DFT results

According to HSE06 + spin-orbit coupling, p-type transport in NbAgRb2S4 [Fddd] has a highest power factor over relaxation time (300 K) of 12 ×10¹⁰ W/(m K² s), a highest power factor over relaxation time (600 K) of 27 ×10¹⁰ W/(m K² s) and a highest power factor over relaxation time (900 K) of 38 ×10¹⁰ W/(m K² s).
At the HSE06 + spin-orbit coupling level, p-type transport in In3BF6 [Cmcm] shows a highest power factor over relaxation time (300 K) of 9.3 ×10¹⁰ W/(m K² s), a highest power factor over relaxation time (600 K) of 18 ×10¹⁰ W/(m K² s) and a highest power factor over relaxation time (900 K) of 27 ×10¹⁰ W/(m K² s).
According to r²SCAN + spin-orbit coupling, electrons in TlCuZrS3 [Cmcm] (remark: The undoped crystal's own electrons and holes change the coefficient by 10 μV/K or more up to 10¹⁹ per cm³ at 900 K, and the second set's often at heavier doping and lower temperature too. Those values hang on the gap, and on giving electrons and holes the same relaxation time. r2SCAN usually makes a gap too narrow. HSE06 gives these bands a gap of 1.54 eV) has a highest power factor over relaxation time (300 K) of 18 ×10¹⁰ W/(m K² s), a highest power factor over relaxation time (600 K) of 36 ×10¹⁰ W/(m K² s) and a highest power factor over relaxation time (900 K) of 51 ×10¹⁰ W/(m K² s).
According to r²SCAN + spin-orbit coupling, electrons in Ba2BiInSe5 [Cmc21] has a highest power factor over relaxation time (300 K) of 6.7 ×10¹⁰ W/(m K² s), a highest power factor over relaxation time (600 K) of 15 ×10¹⁰ W/(m K² s) and a highest power factor over relaxation time (900 K) of 21 ×10¹⁰ W/(m K² s).